Gd₇Cu₁₆MgO₃₂ (space group P1, triclinic) / r²SCAN+U (remark: the magnetic order is undecided) / maximum atomic magnetic moment μ_max 6.89 μB / volume magnetization μ0M 1.06 T / E(lowest non-FM order) − E(FM) 0.0 meV per magnetic atom
MnB3 (space group C2/m) / DFT (r2SCAN) / maximum atomic magnetic moment μ_max 2.78 μB / volume magnetization μ0M 0.00 T / magnitude of the spin polarisation P at the Fermi energy 0.00 % / E(lowest non-FM order) − E(FM) -110.7 meV per magnetic atom